DFT results

diamond cubic elemental silicon, vanadium interstitial defect, charge 0, spin 5/2, about Td symmetry, nucleus: Si with 4 Si at 2.35 to 2.36 Å, 8.18 Å from the atom with the most spin, mean of 12 alike / r2SCAN on HSE06 geometries (remark: the ground state is unsure; the isotropic part lacks core polarization) / isotropic ²⁹Si hyperfine coupling a -1.35 MHz / axial ²⁹Si hyperfine coupling b (A∥ = a + 2b) -0.10 MHz